Ba1 Ni1 S1 Te1 (space group #25), at 4 GPa
functional: PET-OMat-S (machine-learned potential)
average volume per atom: 24 Å³/atom

GeSi2N4 (space group Pm), +1.6% biaxial strain in the (001) plane
functional: GFN1-xTB (tight binding)
average volume per atom: 12 Å³/atom

Mo1 Nb1 Si4 Ti1 V1 (space group #25)
functional: PET-MAD-S 1.6 (machine-learned potential)
remark: doubtful: it relaxed to a cell whose proportions differ from the given one's by over 8%
average volume per atom: 15 Å³/atom

As1 Ga1 In1 Sb1 (space group #160)
functional: DFT-PBE
average volume per atom: 30 Å³/atom